formula & case & theory & remark & result \\
\hline
missing O atom with 2 H atoms added, near the boundary of amorphous SiO2 on amorphous InGaZnO4 & 0.3 Å into the amorphous SiO2 from interface 1 & DFT (r2SCAN) & one site in one model; one charge is only metastable; the same calculation in HSE06 missed its lab check & transition level above valence band of amorphous InGaZnO4 (+2/+1) 4.78 eV; transition level above valence band of amorphous InGaZnO4 (+2/0) 2.45 eV \\
O vacancy with added S near the amorphous Al2O3/amorphous InGaZnO4 interface & 0.4 Å into the amorphous Al2O3 from interface 2 & hybrid DFT (HSE06) & one site in one model; one charge is only metastable; a nearby site is lower; a lower state of another sort isn't counted; includes a wider rearrangement of the stack; this method missed its lab check & transition level above valence band of amorphous InGaZnO4 (+2/+1) 3.96 eV \\